WAl4 (Cm): theory against experiment

Density
- lab: 6.04 g/cm³ (X-ray)
- calculated, PBE: 5.985 g/cm³
- calculated, r²SCAN: 6.12 g/cm³